First-principles data

monoclinic HfO2(010) between Mo(110) electrodes, model's 6 Mo atoms bonded to ten Mo and one O in the electrode in a stack
functional: PBEsol on r2SCAN geometries
remark: atoms' shifts narrowly missed their lab check; one small model of the interface
mean initial-state Mo 3d binding energy shift relative to the electrode-interior average: 0.17 eV
minimum initial-state Mo 3d core-level shift relative to the mean line inside the electrode: 0.04 eV
maximum initial-state Mo 3d core-level shift relative to the mean line inside the electrode: 0.31 eV